Fe3CoSi4 (R3, no. 146), (0001) biaxial strain, ε = +1.2% by DFT-PBEsol => net moment 0.27 μB/atom
Cu3S2Se (R3m) by PET-OMat-S (machine-learned potential) => lowest optical phonon at the zone centre (negative if imaginary) 49.28 cm⁻¹